First-principles data

Compound; Symmetry; Method; Remark; E_mix (ref. ScAl3N4 and ScB3N4, both Pm) [meV atom⁻¹]
ScAl2BN4; Pm; RPA@r2SCAN; doubtful: the cell and its end members may not have kept one structure; 168.1